Simulation summary

| formula | system | functional | remark | result |
|---|---|---|---|---|
| one H2O molecule on free-standing monolayer 1H-MoS2 with a hole of one ring (three Mo and three S columns) | chemisorbed | HSE06-D3(BJ) on r2SCAN+rVV10 geometries | one such state, which may not be the lowest | magnitude of the largest atomic moment opposing the main one, in its PAW sphere 0.58 μB; maximum local moment magnitude, PAW-sphere integrated 0.59 μB; computed HOMO–LUMO gap at the Γ point in a periodic sheet of 72 atoms 0.92 eV |
| one Ar atom on free-standing monolayer 1H-MoS2 with a vacancy of one Mo and three of its S neighbours (cut from the upper face) | at the transition state for passing through | HSE06-D3(BJ) on r2SCAN+rVV10 geometries | the defect has reconstructed, with an atom moved to another site | magnitude of the largest atomic moment opposing the main one, in its PAW sphere 0.74 μB; maximum local moment magnitude, PAW-sphere integrated 0.74 μB; computed HOMO–LUMO gap at the Γ point in a periodic sheet of 77 atoms 1.29 eV |